BiScSe [P4/nmm], neutral hydrogen interstitial (H_i), 24-atom cell; HSE06; density of states within about 0.4 eV of the Fermi level 0.411 states/eV per atom
AgPd6Pt [P4/mmm], copper replacing platinum (Cu_Pt), 1 in 4; GGA-PBEsol; density of states within about 0.4 eV of the Fermi level 1.397 states/eV per atom